DFT results

[PBEsol] Cu₂ScY [P4/mmm, #123]: K_0 = 86 GPa